DFT results

## gas-phase ion-pair formation e⁻ + HfCp2F2 → HfCpF2⁺ + Cp⁻ + e⁻
r2SCAN-D4//ωB97X-D3(BJ) results
remark: not checked against measurements
thermochemical threshold E_th(0 K): 8.94 eV